formula, symmetry, case, method, remark, result
hexagonal GaN, -, "pair made of a gallium monovacancy and a beryllium atom occupying a gallium lattice site (VGa–BeGa), total magnetic moment 2 μB for q = 0 and 3 μB for q = -1", HISS, "the same atoms are lower as another defect; may be a broken-symmetry spin state; the spin is unsure; the carrier's state changes on the way, so the curve is extrapolated; the carrier changes its orbital on the way; from an extrapolated curve; such barriers missed their lab check, and real ones can be far lower", "electron capture barrier Eb (classical, CCD, initial charge state q = 0) 1.17 eV"
β-SiC, -, "cobalt atom occupying a silicon lattice site (CoSi), total magnetic moment 0 μB for q = +1 and 1 μB for q = 0", DD-r²SCAN, "a lower electronic state was found; from an extrapolated curve; such barriers missed their lab check, and real ones can be far lower", "electron capture barrier Eb (classical, CCD, initial charge state q = +1) 0.77 eV"
monoclinic HfO2, "P21/c, #14", "pair made of a tungsten atom occupying a hafnium lattice site and a silicon atom occupying a hafnium lattice site (WHf–SiHf), net magnetization 1 μB (q = +1), 2 μB (q = 0), metastable geometry for q = +1", HISS, "the host also self-traps holes; from an extrapolated curve; such barriers missed their lab check, and real ones can be far lower", classical hole capture barrier at charge 0 from the configuration coordinate diagram 2.33 eV
HfZrO4, Pc, "Mg on Hf's site next to a vacancy of O, on the O site with 2 Hf + 1 Zr neighbours at a mean 2.11 Å, net spin 0 μB at charge +2 and 1 μB at charge +1", DD-r²SCAN, "one charge is never the lowest (negative U); one vibration describes it poorly; the host also self-traps holes; such barriers missed their lab check, and real ones can be far lower", classical hole capture barrier at charge +1 from the configuration coordinate diagram 0.57 eV
β-Ga2O3, "C2/m, #12", "gold atom occupying a gallium lattice site (AuGa), Ga site, CN = 6 (O), d_avg = 2.00 Å, M = 0 μB (q = +2), 1 μB (q = +1)", DFT (r2SCAN), "the host also self-traps holes; such barriers missed their lab check, and real ones can be far lower", "classical hole capture barrier at charge +1 from the configuration coordinate diagram 0.04 eV; Marcus-theory energy barrier to hole capture, initial charge +1 0.04 eV"
periclase (MgO), -, "oxygen self-interstitial (O_i), total magnetic moment 1 μB for q = -1 and 0 μB for q = -2", DFT (r2SCAN), "one charge is never the lowest (negative U); the carrier changes its orbital on the way; one vibration describes it poorly; from an extrapolated curve; such barriers missed their lab check, and real ones can be far lower", classical hole capture barrier at charge -2 from the configuration coordinate diagram 1.14 eV
C-type Y2O3, -, "nitrogen atom occupying an oxygen lattice site (NO), total magnetic moment 2 μB for q = +3 and 1 μB for q = +2", HISS, "it has rearranged away from the named sites; one charge is never the lowest (negative U); such barriers missed their lab check, and real ones can be far lower", "electron capture barrier Eb (classical, CCD, initial charge state q = +3) 2.41 eV; ΔEb for e⁻ capture (Marcus), initial charge state +3 1.89 eV"
zinc-blende GaAs, -, "pair made of the hydrogen interstitial and a gallium monovacancy (H_i–V_Ga), total magnetic moment 1 μB for q = -1 and 0 μB for q = -2", hybrid DFT (HSE06), "such barriers missed their lab check, and real ones can be far lower", "electron capture barrier Eb (classical, CCD, initial charge state q = -1) 0.75 eV; ΔEb for e⁻ capture (Marcus), initial charge state -1 1.12 eV; Marcus-theory energy barrier to hole capture, initial charge -2 0.20 eV"
m-ZrO2, -, "nitrogen atom occupying an oxygen lattice site (NO), O site with Zr coordination number 3 and average bond distance 2.09 Å, supercell moment 1 μB for charge +4, 0 μB for charge +3, metastable atomic arrangement for charge +4", DD-r²SCAN, "it has rearranged away from the named sites; one charge is never the lowest (negative U); the spin is unsure; such barriers missed their lab check, and real ones can be far lower", "electron capture barrier Eb (classical, CCD, initial charge state q = +4) 2.01 eV; ΔEb for e⁻ capture (Marcus), initial charge state +4 1.46 eV"
wurtzite ZnO, -, "phosphorus atom occupying an oxygen lattice site (PO), net magnetization 0 μB (q = +5), 1 μB (q = +4), metastable geometry for q = +5", hybrid DFT (HSE06), "it has rearranged away from the named sites; the same atoms are lower as another defect; one charge is never the lowest (negative U); an unsure charge correction; such barriers missed their lab check, and real ones can be far lower", classical hole capture barrier at charge +4 from the configuration coordinate diagram 0.00 eV
rutile GeO2, -, "molybdenum atom occupying a germanium lattice site (MoGe), total magnetic moment 1 μB for q = +1 and 2 μB for q = 0", DD-r²SCAN, "such barriers missed their lab check, and real ones can be far lower", "electron capture barrier Eb (classical, CCD, initial charge state q = +1) 0.44 eV; ΔEb for e⁻ capture (Marcus), initial charge state +1 0.44 eV; classical hole capture barrier at charge 0 from the configuration coordinate diagram 1.11 eV; Marcus-theory energy barrier to hole capture, initial charge 0 1.05 eV"
α-Al2O3, -, "manganese atom occupying an aluminum lattice site (MnAl), total magnetic moment 3 μB for q = +1 and 4 μB for q = 0", HISS, "a lower electronic state was found; the carrier changes its orbital on the way; such barriers missed their lab check, and real ones can be far lower", "classical hole capture barrier at charge 0 from the configuration coordinate diagram 0.40 eV; Marcus-theory energy barrier to hole capture, initial charge 0 0.27 eV"
quartz (SiO2), "P3221, #154", "pair made of a tin atom occupying a silicon lattice site and a fluorine atom occupying an oxygen lattice site (SnSi–FO), net magnetization 1 μB (q = 0), 0 μB (q = -1), metastable geometry for q = -1", HISS, "it has rearranged away from the named sites; such barriers missed their lab check, and real ones can be far lower", "electron capture barrier Eb (classical, CCD, initial charge state q = 0) 1.28 eV; ΔEb for e⁻ capture (Marcus), initial charge state 0 0.88 eV"
diamond cubic Si, -, "pair made of the oxygen interstitial and substitutional platinum (O_i–Pt_Si), total magnetic moment 1 μB for q = +1 and 0 μB for q = 0", hybrid DFT (HSE06), "from an extrapolated curve; such barriers missed their lab check, and real ones can be far lower", "electron capture barrier Eb (classical, CCD, initial charge state q = +1) 1.29 eV"
cubic CdTe, -, "molybdenum atom occupying a cadmium lattice site (MoCd), total magnetic moment 3 μB for q = +1 and 4 μB for q = 0", DD-r²SCAN, "from an extrapolated curve; such barriers missed their lab check, and real ones can be far lower", "electron capture barrier Eb (classical, CCD, initial charge state q = +1) 0.22 eV; classical hole capture barrier at charge 0 from the configuration coordinate diagram 0.38 eV"
wurtzite AlN, P63mc, "Pd on Al's site, net spin 1 μB at charge -2 and 0 μB at charge -3", hybrid DFT (HSE06), "the carrier changes its orbital on the way; such barriers missed their lab check, and real ones can be far lower", "electron capture barrier Eb (classical, CCD, initial charge state q = -2) 0.04 eV; ΔEb for e⁻ capture (Marcus), initial charge state -2 0.04 eV"